formula & space group & case & functional & longest Pd–neighbour distance in the first coordination sphere [angstrom] & volume strain ε_V [%] \\
\hline
PdNi3GeSi3 & Pm & at 16 GPa & PBE & 2.726 & -8.209 \\